{"compound": "Al7Sn2GeSiSb7", "space_group": "P3m1", "method": "r2SCAN+rVV10", "magnetic moment per atom [μB per atom]": 0.00}
{"compound": "Mg3B4O", "space_group": "R-3m", "system": "spin-orbit: if heavy", "method": "r²SCAN", "ρ_ph(300 K) along the best-conducting direction (r2SCAN, SOC-corrected where applicable) [micro-ohm cm]": 12.80, "maximum-to-minimum directional resistivity ratio from r2SCAN with any spin-orbit coupling correction": 6.36, "phonon-limited resistivity at 77 K from the Ziman formula (r2SCAN, including any spin-orbit correction) [micro-ohm cm]": 0.30, "phonon-limited (1/ρ)(dρ/dT) at T = 300 K [% per K]": 0.622, "Drude relaxation time at 300 K (r2SCAN, with any spin-orbit correction) [fs]": 12.3, "plasma frequency (r2SCAN, with any SOC correction) [eV]": 4.72}
{"compound": "MgNb2Ru4Sn", "space_group": "R-3m", "method": "r²SCAN", "magnetic moment per atom [μB per atom]": 0.00}
{"compound": "beta-Al2TiO5", "space_group": "Cmcm", "method": "r²SCAN", "ρ [g/cm3]": 3.72, "decomposition energy (negative if stable) [meV atom⁻¹]": 23, "cohesive energy of the solid [eV/atom]": 6.55, "experimental value": "density 3.7 g/cm³"}
{"compound": "Hf7Ni3", "space_group": "P6_3mc", "method": "r2SCAN, from the optical spectrum", "ω_p,intra [eV]": 1.66}
{"compound": "β-HfB2O5", "method": "r²SCAN", "ρ [g/cm3]": 6.85, "decomposition energy (negative if stable) [meV atom⁻¹]": -24, "cohesive energy of the solid [eV/atom]": 7.16}
{"compound": "Y2MnTe7", "space_group": "Cmmm", "method": "r2SCAN+rVV10", "median-to-maximum ratio of the plasma frequencies along the three principal axes": 0.97, "flat-surface solar absorptance [%]": 44, "T_vis (daylight, 10 nm thick film) [%]": 60, "Q_LSP (−ε′/ε″) at 633 nm": 0.00, "reflectance R at λ = 633 nm [%]": 49, "polarization-dependent reflectance difference (633 nm) [points]": 29}
{"compound": "MgZn3", "space_group": "Pm-3m", "method": "r2SCAN, from the Fermi surface", "mean free-carrier plasma frequency ω_pl [eV]": 9.84}
{"compound": "LiCo4InO8", "space_group": "F-43m", "system": "temperature: 300, mass of: In, mass: 69.7", "method": "Boltzmann equation in PET-MAD, on a structure that the potential relaxed and DFT didn't, with In's mass set to 69.7", "wave-like tunneling fraction of κ_L at 300 K from the Boltzmann transport equation with a machine learning potential and one element's atomic mass altered [%]": 1.36, "four-phonon scattering fraction for heat-carrying phonons at 300 K (BTE, MLIP, one element's mass changed) [%]": 3.4, "Λ_50 at 300 K (phonon BTE, MLIP, mass of one element changed) [nm]": 112.0, "lattice thermal conductivity along the a axis at 300 K from the Boltzmann transport equation using a machine learning interatomic potential, with the mass of one element altered [W/m·K]": 33.52, "BTE-calculated LTC along the b axis at 300 K using a machine-learned force field with one element assigned a different mass [W/m·K]": 33.52, "lattice thermal conductivity along the c axis at 300 K (BTE, machine-learning potential) with the atomic mass of one element changed [W/m·K]": 33.52}
{"compound": "Na2NiF4(110) slab", "space_group": "Pbam", "method": "r²SCAN", "surface energy γ [J/m^2]": 0.67}
{"compound": "Rb3NiO2(O2)", "space_group": "C2/m", "method": "r2SCAN+U", "formation energy from the elements [eV/atom]": -1.18}
{"compound": "TlBa2NbO6", "space_group": "R-3m", "system": "(01-12) surface", "method": "r²SCAN", "surface energy γ [J/m^2]": 0.77}
{"compound": "Sr8Be2GeSi5B4O28", "space_group": "P2", "method": "r²SCAN", "remark": "without LO-TO splitting", "ω_max(Γ) [cm-1]": 1432}
{"compound": "C40 VSi2", "space_group": "P6422", "method": "r²SCAN", "remark": "the magnetic order is undecided", "magnetic moment per atom [μB per atom]": 0.06}
{"compound": "SrNiH3(21-30) slab", "space_group": "P6_3/mmc", "system": "spin-paired calculation", "method": "r²SCAN", "work function Φ [eV]": 2.45}
{"compound": "Cs6ZnTl6Sn6", "space_group": "R-3", "method": "GGA-PBEsol", "computed minimum direct band gap [eV]": 0.86, "computed SOC-corrected band gap [eV]": 0.70}